## V_N + 2H defect close to the Al$_{2}$O$_{3}$/Al$_{0.25}$Ga$_{0.75}$N(0001) interface, 1.5 Å from the Al$_{2}$O$_{3}$/Ga-face Al$_{0.25}$Ga$_{0.75}$N(0001) interface (interface 1), on the Al$_{0.25}$Ga$_{0.75}$N side
HSE results
remark: one site in one model
net spin moment (charge state +1): 0.00 μB

## the transition state in the aqueous cleavage of the Al-N bond of Al(NH2)2(NH3)-NHAl(NH2)2(NH3) (a cluster model of AlN) by water, 3 further explicit waters, in pure water, hydrolysis; at this point: Al-N breaks
B3LYP-D4/C-PCM results
Al-N distance (bond to the leaving group): 2.856 Å
magnitude of the imaginary frequency: 171 cm-1

## GeCl$_{2}$(OCH$_{3}$)$_{2}$ + CH$_{3}$OH → GeCl(OCH$_{3}$)$_{3}$ + HCl (gas-phase protonolysis)
transition-state theory with Eckart tunneling on CCSD(T)//ωB97X-D3(BJ) results
remark: the same calculation in ωB97M-V missed its lab check on rates; its basis overbinds saddles with such heavy atoms, so the barrier is probably too low
log10 of the rate constant in cm³ molecule⁻¹ s⁻¹ (100 °C, high-pressure limit): -23.0
log10 of the rate constant in cm³ molecule⁻¹ s⁻¹ (200 °C, high-pressure limit): -21.2
log10 of the rate constant in cm³ molecule⁻¹ s⁻¹ (300 °C, high-pressure limit): -20.1
log10 of the rate constant in cm³ molecule⁻¹ s⁻¹ (400 °C, high-pressure limit): -19.2

## antipolar orthorhombic (Pbca) HfO2 with Ba on 3.12% of the cation sites and W on 3.12% of the cation sites, stress-free, one quasi-random Hf30BaWO64 cell
GGA-PBEsol results
remark: not checked against measurements
shortest edge of the pseudocubic cell: 5.013 Å
middle edge of the pseudocubic cell: 5.068 Å
longest edge of the pseudocubic cell: 5.232 Å

## polar orthorhombic (Pca21) HfO2 with Ca on 3.12% of the cation sites and Ta on 6.25% of the cation sites, stress-free, one quasi-random Hf29Ta2CaO64 cell, uniform polarization reversal through the tetragonal structure
LDA results
remark: not checked against measurements
switching barrier: 69.7 meV per formula unit
energy of the reversed state relative to the start, with the dopants left in place: -3.8 meV per formula unit
spontaneous polarization (half the charge switched along c): 56.9 μC/cm²

## H interstitial near the interface of fully strained Al$_{0.25}$Ga$_{0.75}$As on GaAs(001), distance from interface 2 7.0 Å into GaAs, charge +1 structure bonded to 1 As + 1 Ga, charge -1 structure bonded to 1 Ga
HSE results
remark: one site in one model; a metastable level; its depth differs with its charge; this method missed its lab check
transition level above valence band of GaAs (0/-1): 0.37 eV
transition level below conduction band of GaAs (0/-1): 0.88 eV
transition level above valence band of Al0.25Ga0.75As (0/-1): 0.50 eV
transition level below conduction band of Al0.25Ga0.75As (0/-1): 1.07 eV

## non-crystalline In–Ga–Zn oxide with [In]:[Ga]:[Zn] = 1:4:1, O atom (bonded to 2 Ga and 1 Zn; 3.12 Å from the defect) at interstitial H (charge -1; as a hydroxyl; nearest metals Zn at 2.3 Å, Ga at 2.3 Å, In at 2.5 Å, Ga at 2.8 Å and Ga at 3.0 Å)
HSE06 on r²SCAN geometries results
remark: such values missed their lab check; a learned potential made the glass; metals trap two of the electrons, and in HSE06 such forms are almost never as stable as charge +1
quadrupole coupling C_Q of ¹⁷O: 5.80 MHz

## atomic H adsorbed on Al-terminated γ-TiAl(110) precovered with 17.5 Al per nm², 1.37 nm² cell
optB88-vdW//rev-vdW-DF2 results
remark: the same calculation in rev-vdW-DF2 missed its lab check on clean surfaces
formation energy (against H2(g)): -0.09 eV
change in adsorption energy from the clean surface (positive if weaker): 0.46 eV